{"formula": "diamond cubic Si", "sg": "Fd-3m", "case": "Al on Si's site next to In on Si's site, charge -1, spin 1/2, about C3v symmetry, nucleus: Si with 4 Si at 2.35 to 2.36 Å, 3.68 Å from the atom with the most spin, mean of 3 alike", "xc": "DD-PBE0 on HSE06 geometries", "remark": "the isotropic part lacks core polarization", "²⁹Si a_iso [MHz]": -19.1, "²⁹Si dipolar hyperfine coupling T (A∥ = a_iso + 2T) [MHz]": -3.54}